DFT results

ruthenium in P6_3/mmc, adsorbed H* on the (0001) facet, unreconstructed vicinal (01-19) surface with alternating A and B steps, mean terrace width 10.5 Å, H in an hcp site at the close-packed B step (triangular microfacet), bound to 1 step-edge and 2 terrace Ru atoms, one H per 8.1 Å of step length by PBEsol → height above the unrelaxed step edge 1.07 Å, offset from the unrelaxed step edge towards the lower terrace -1.58 Å, shortest H-Ru distance 1.89 Å
copper in Fm-3m, Mn solute atom at the (100) surface, Mn adatom at the step of unreconstructed vicinal (9 -1 1), 11.4 Å wide terraces, one Mn every 7.6 Å along the [011] step direction by PBEsol → height above the unrelaxed step edge -0.02 Å, offset from the unrelaxed step edge towards the lower terrace 2.47 Å, shortest Mn-Cu distance 2.47 Å